PBE predicts that Ru6MoW [P-6m2] (-4.5% (11-20) biaxial strain, out-of-plane dimension fixed) has an average distance from each atom to its closest neighbor of 2.595 Å, a distance from molybdenum to the closest atom in its first coordination shell of 2.595 Å and a longest Mo–neighbour distance in the first coordination sphere of 2.749 Å.

r2SCAN predicts that ZrHf3Si4 [Pm] (on the lattice of ZrTi3Si4) has an average distance from each atom to its closest neighbor of 2.501 Å and an average nearest-neighbor distance at the 7-coordinate Hf site of 2.667 Å.

PBEsol predicts that ZrHfBa2O6 [P4/mmm] (keeping the Sr2HfZrO6 lattice) has an average distance from each atom to its closest neighbor of 2.227 Å and an average nearest-neighbor distance at the 12-coordinate Ba site of 2.912 Å.

PBEsol gives β-AgLi [Pm-3m] (uniaxially strained by +2% along [110], zero transverse strain) an average distance from each atom to its closest neighbor of 2.693 Å, a distance from silver to the closest atom in its first coordination shell of 2.693 Å and a longest Ag–neighbour distance in the first coordination sphere of 2.729 Å.

LDA gives Cu2ZnGeSe4 [I-4] (-4.5% biaxial strain in the (100) plane, other dimensions held) an average distance from each atom to its closest neighbor of 2.289 Å, a distance from germanium to the closest atom in its first coordination shell of 2.336 Å and a longest Ge–neighbour distance in the first coordination sphere of 2.336 Å.

PBE predicts that a nanosheet of MoTe2 (uniaxial Δa/a0 = +6% at fixed transverse dimensions, with a the shortest lattice vector) has an average distance from each atom to its closest neighbor of 2.771 Å, a z_max − z_min of the atomic positions of 4.095 Å, a distance from tellurium to the closest atom in its first coordination shell of 2.729 Å and a longest Te–neighbour distance in the first coordination sphere of 2.867 Å.

PBEsol predicts that α-NaH2N (uniaxially strained by +4.5% along [001], zero transverse strain) has an average distance from each atom to its closest neighbor of 1.382 Å, a distance from nitrogen to the closest atom in its first coordination shell of 1.035 Å and a longest N–neighbour distance in the first coordination sphere of 1.035 Å.

PBE predicts that a nanosheet of NbS2 (keeping the NbSe2 lattice) has an average distance from each atom to its closest neighbor of 2.518 Å, a z_max − z_min of the atomic positions of 3.044 Å and an average nearest-neighbor distance at the 3-coordinate S site of 2.518 Å.

rev-vdW-DF2 predicts that AuInSi [I4mm] (on the lattice of CuInSi) has an average distance from each atom to its closest neighbor of 2.770 Å and an average nearest-neighbor distance at the 4-coordinate Au site of 2.668 Å.

PBE predicts that TaNbC2 [P4/mmm] (on the lattice of TaNbN2) has an average distance from each atom to its closest neighbor of 2.207 Å and an average nearest-neighbor distance at the 6-coordinate C site of 2.208 Å.

PBE predicts that Cu4RbS3 [P4/mmm] ([110]–[001] shear strain: +1.8%) has an average distance from each atom to its closest neighbor of 2.477 Å, a distance from rubidium to the closest atom in its first coordination shell of 3.433 Å and a longest Rb–neighbour distance in the first coordination sphere of 3.950 Å.

PBEsol predicts that La2MgO4 [I4/mmm] ([110]–[001] shear strain: +2.25%) has an average distance from each atom to its closest neighbor of 2.119 Å, a distance from lanthanum to the closest atom in its first coordination shell of 2.304 Å and a longest La–neighbour distance in the first coordination sphere of 2.816 Å.

PBEsol predicts that SnGeSi2O8 [Pm] (+2% biaxial strain in the (001) plane, other dimensions held) has an average distance from each atom to its closest neighbor of 1.855 Å, a distance from oxygen to the closest atom in its first coordination shell of 1.800 Å and a longest O–neighbour distance in the first coordination sphere of 2.121 Å.

PBE predicts that a nanosheet of ReMoSe4 (keeping the MoReS4 lattice) has an average distance from each atom to its closest neighbor of 2.518 Å, a z_max − z_min of the atomic positions of 3.690 Å and an average nearest-neighbor distance at the 3-coordinate Se site of 2.537 Å.

PBEsol gives a nanosheet of GaAlP2S6 an average distance from each atom to its closest neighbor of 2.175 Å, a z_max − z_min of the atomic positions of 3.292 Å, a cell length a of 6.140 Å and an average nearest-neighbor distance at the 6-coordinate Ga site of 2.907 Å.

PBEsol gives Pb4SnSe5 [I-4m2] (keeping the ZnPb4Se5 lattice) an average distance from each atom to its closest neighbor of 2.819 Å and an average nearest-neighbor distance at the 4-coordinate Sn site of 2.774 Å.

PBE gives Si5GeN8 [Pm] (+1.5% (001) biaxial strain, out-of-plane dimension fixed) an average distance from each atom to its closest neighbor of 1.763 Å, a distance from silicon to the closest atom in its first coordination shell of 1.734 Å and a longest Si–neighbour distance in the first coordination sphere of 1.787 Å.

PBE gives MgZn5O6 [P3m1] (+2% biaxial strain in the (0001) plane, other dimensions held) an average distance from each atom to its closest neighbor of 2.028 Å, a distance from oxygen to the closest atom in its first coordination shell of 2.017 Å and a longest O–neighbour distance in the first coordination sphere of 2.038 Å.

PBE predicts that AlCo2Si2 [P-3m1] ([11-20]–[0001] shear strain: +2.25%) has an average distance from each atom to its closest neighbor of 2.290 Å, a distance from aluminum to the closest atom in its first coordination shell of 2.387 Å and a longest Al–neighbour distance in the first coordination sphere of 2.393 Å.

PBEsol gives MgCd4O5 [P63mc] (+1.2% shear strain between [11-20] and [0001]) an average distance from each atom to its closest neighbor of 2.124 Å, a distance from oxygen to the closest atom in its first coordination shell of 1.957 Å and a longest O–neighbour distance in the first coordination sphere of 2.207 Å.

PBEsol gives BiAuK2I6 [Fm-3m] (keeping the K2AgBiI6 lattice) an average distance from each atom to its closest neighbor of 3.166 Å and an average nearest-neighbor distance at the 6-coordinate Au site of 2.886 Å.

PBEsol gives NbMg14Na [P-6m2] (+3% (11-20) biaxial strain, out-of-plane dimension fixed) an average distance from each atom to its closest neighbor of 3.103 Å, a distance from niobium to the closest atom in its first coordination shell of 3.039 Å and a longest Nb–neighbour distance in the first coordination sphere of 3.244 Å.

PBEsol predicts that Zr3Hf2N5 [I4/mmm] (keeping the Hf2Ti3N5 lattice) has an average distance from each atom to its closest neighbor of 2.161 Å and an average nearest-neighbor distance at the 6-coordinate Zr site of 2.178 Å.

PBEsol gives GaCuSrP2 [I-4m2] (keeping the BaCuGaP2 lattice) an average distance from each atom to its closest neighbor of 2.621 Å and an average nearest-neighbor distance at the 8-coordinate Sr site of 3.279 Å.

PBEsol gives Bi3InN4 [I4/mmm] (on the lattice of Y3InN4) an average distance from each atom to its closest neighbor of 2.338 Å and an average nearest-neighbor distance at the 6-coordinate Bi site of 2.429 Å.

PBEsol predicts that a sheet of Bi2SbAsSe3Te3 (+1% biaxial strain in its plane) has an average distance from each atom to its closest neighbor of 2.823 Å, a z_max − z_min of the atomic positions of 7.230 Å, a distance from bismuth to the closest atom in its first coordination shell of 2.836 Å and a longest Bi–neighbour distance in the first coordination sphere of 3.241 Å.

PBEsol gives a nanosheet of VTe2 (keeping the CrTe2 lattice) an average distance from each atom to its closest neighbor of 2.694 Å, a z_max − z_min of the atomic positions of 3.383 Å and an average nearest-neighbor distance at the 6-coordinate V site of 2.694 Å.

PBE+D3(BJ) gives GaAuSeTe [P-6m2] (keeping the InGaSeTe lattice) an average distance from each atom to its closest neighbor of 2.571 Å and an average nearest-neighbor distance at the 4-coordinate Au site of 2.658 Å.

PBE gives a nanosheet of ZrHfTe2Se2 (in-plane εxx = εyy = +1.6%) an average distance from each atom to its closest neighbor of 2.763 Å, a z_max − z_min of the atomic positions of 3.336 Å, a distance from tellurium to the closest atom in its first coordination shell of 2.917 Å and a longest Te–neighbour distance in the first coordination sphere of 2.940 Å.

PBEsol predicts that In2Cd3Pt3 [Pmm2] (keeping the Pt3Cd3Ge2 lattice) has an average distance from each atom to its closest neighbor of 2.710 Å and an average distance from the In site to its first coordination shell of 2.782 Å.

PBE predicts that SnGeO4 [Pmn21] (-2.4% (001) biaxial strain, out-of-plane dimension fixed) has an average distance from each atom to its closest neighbor of 1.935 Å, a distance from tin to the closest atom in its first coordination shell of 2.017 Å and a longest Sn–neighbour distance in the first coordination sphere of 2.070 Å.

PBEsol predicts that InGaP2 [P3m1] (+1.6% biaxial strain in the (0001) plane, other dimensions held) has an average distance from each atom to its closest neighbor of 2.427 Å, a distance from gallium to the closest atom in its first coordination shell of 2.371 Å and a longest Ga–neighbour distance in the first coordination sphere of 2.449 Å.